Calculated properties

compound, case, method, remark, result
a-SiO2 with a surface OH coverage of 4.1 per nm², "reaction O-H* + HfCp(NMe2)3 → O-Hf(C5H5)(NMe2)2* + HNMe2 (HfCp(NMe2)3 = (cyclopentadienyl)tris(dimethylamido)hafnium) at a full inhibitor layer of benzotriazole (bound by benzotriazole + OH* → C6H4N3* + H2O; 2.1 per nm²), 1.45 nm² supercell, gas pressure 10 Pa", transition-state theory on rev-vdW-DF2//r2SCAN+rVV10, "not checked against measurements; from a constrained structure, not a true saddle; one patch of a glass that a learned potential made; the slab has a lower form; the top may be a constrained point on the way into the layer; with estimated vibrations", activation energy for reaction out of the adsorbed state from the Arrhenius equation at 250 °C 0.47 eV; log10 of the rate constant from the adsorbed state in s⁻¹ at 250 °C 7.6; log10(k_rev/s⁻¹) at 250 °C 5.3; log10 of the reaction probability per impingement at T = 250 °C -3.9
amorphous Si3N4 with 4.3 NH2 and 4.3 NH per nm², "reaction Ru(tmm)(CO)3 → Ru(tmm)(CO)2* + CO (Ru(tmm)(CO)3 = tricarbonyl(trimethylenemethane)ruthenium) at a full inhibitor layer of 2,2,6,6-tetramethyl-3,5-heptanedione (enol) (bound by Hthd + NH2* → C11H19O2* + NH3; 1.7 per nm²), less one molecule per cell,, 1.16 nm² cell, gas at 10 Pa", transition-state theory on rev-vdW-DF2//r2SCAN+rVV10, not checked against measurements; its edge-sharing tetrahedra may be unusually reactive; one patch of a glass that a learned potential made; the reference layer relaxed to a lower form; the slab has a lower form; with estimated vibrations, activation energy for reaction out of the adsorbed state from the Arrhenius equation at 250 °C 1.85 eV; log10 of the rate constant from the adsorbed state in s⁻¹ at 250 °C -4.4; log10(k_rev/s⁻¹) at 250 °C 7.6; Arrhenius activation energy for desorption of the gaseous product at 250 °C 0.15 eV; common logarithm of k_des in s⁻¹ for the volatile product at 250 °C 12.8; log10 of the reaction probability per impingement at T = 250 °C -17.0
bare W(110), "reaction Ru(EtCp)2 → C14H17Ru* + H* (by C-H scission; Ru(EtCp)2 = bis(ethylcyclopentadienyl)ruthenium) at a full inhibitor layer of acetylacetone (enol) (bound by Hacac → C5H7O2* + ½ H2; 2.7 per nm²), 1.48 nm² cell, gas at 10 Pa", transition-state theory on r2SCAN+rVV10, not checked against measurements; an unconfirmed saddle; with estimated vibrations, activation energy for reaction out of the adsorbed state from the Arrhenius equation at 250 °C 1.66 eV; base-10 logarithm of the Arrhenius A factor for reaction from the adsorbed precursor state in s⁻¹ at 250 °C 12.6; log10 of the rate constant from the adsorbed state in s⁻¹ at 250 °C -3.4; log10(k_rev/s⁻¹) at 250 °C 7.0; log10 of the reaction probability per impingement at T = 250 °C -15.0
bare Ru(0001), "reaction HfCl4 → HfCl3* + Cl* at a full inhibitor layer of methanethiol (bound by MeSH → CH3S* + ½ H2; 6.3 per nm²), 1.57 nm² cell, gas at 10 Pa", transition-state theory on r2SCAN+rVV10, not checked against measurements; an unconfirmed saddle; with estimated vibrations, "activation energy for reaction out of the adsorbed state from the Arrhenius equation at 250 °C 0.70 eV; base-10 logarithm of the Arrhenius A factor for reaction from the adsorbed precursor state in s⁻¹ at 250 °C 13.1; log10 of the rate constant from the adsorbed state in s⁻¹ at 250 °C 6.4; log10(k_rev/s⁻¹) at 250 °C 9.7; log10 of the forward rate per site in s⁻¹ at 250 °C, ignoring the reverse reaction 3.8"
a-Al2O3 with a surface OH coverage of 7.2 per nm², "reaction O-H* + Ru(EtCp)2 → O-Ru(EtCp)* + EtCpH (Ru(EtCp)2 = bis(ethylcyclopentadienyl)ruthenium) at a full inhibitor layer of (dimethylamino)trimethylsilane (bound by SiMe3(NMe2) + H* → SiC3H9* + C2H7N; 2.7 per nm²), less one molecule per cell,, 1.11 nm² supercell, gas pressure 10 Pa", transition-state theory on optB88-vdW//r2SCAN+rVV10, not checked against measurements; an unconfirmed saddle; one patch of a glass that a learned potential made; the slab has a lower form; with estimated vibrations, activation energy for reaction out of the adsorbed state from the Arrhenius equation at 250 °C 2.72 eV; log10 of the rate constant from the adsorbed state in s⁻¹ at 250 °C -14.3; log10(k_rev/s⁻¹) at 250 °C 1.2; log10 of the reaction probability per impingement at T = 250 °C -21.9